Calculated properties

PBE0 gives MgV2O6 [C2/m] a magnetization M of 0.00 μB/atom.
GGA-PBE gives F–Si–O–Si(NH)–NH2 dimers at −1% strain a combined strain and steric hindrance energy of 0.64 eV per dimer and an ionisation energy I of 4.35 eV.